We ran r²SCAN+rVV10 on Y4BiPTe2 [P2/m] (remark: metallic, and in good metals electrons carry most of the heat) and found that its bulk over shear modulus is 1.64, its longitudinal sound speed is 4.46 km/s, its transverse sound speed is 2.59 km/s, its mean sound speed is 2.87 km/s, its Debye temperature is 281 K and its minimum lattice thermal conductivity is 0.58 W/(m K).
When Mg2CrTa2O8 [P-1, no. 2] is calculated with r²SCAN+U, the bulk over shear modulus is 2.06, the longitudinal sound speed is 5.64 km/s, the transverse sound speed is 3.06 km/s, the mean sound speed is 3.42 km/s, the Debye temperature is 452 K and the minimum lattice thermal conductivity is 1.3 W/(m K).
When Y3Pt2ZnIn3 [P-62m] is calculated with DFT (r2SCAN) (remark: metallic, and in good metals electrons carry most of the heat), the bulk over shear modulus is 2.15, the longitudinal sound speed is 4.14 km/s, the transverse sound speed is 2.22 km/s, the mean sound speed is 2.48 km/s, the Debye temperature is 264 K and the minimum lattice thermal conductivity is 0.61 W/(m K).
We ran DFT (r2SCAN) on Sc8Cu2In [C2/m, no. 12] (remark: metallic, and in good metals electrons carry most of the heat) and found that its bulk over shear modulus is 2.19, its longitudinal sound speed is 5.09 km/s, its transverse sound speed is 2.71 km/s, its mean sound speed is 3.03 km/s, its Debye temperature is 324 K and its minimum lattice thermal conductivity is 0.76 W/(m K).